amorphous InGaZnO4 (cooled at 3 K/ps), Ga atom (neighbours O at 1.82, 1.82, 1.84 and 1.87 Å; nearest metal Zn at 2.99 Å), defect-free, quenched sample 5 by r²SCAN (remark: not checked against measurements; a learned potential made the glass) → initial-state Ga 1s binding-energy shift (relative to its element's mean in the defect-free film) -0.56 eV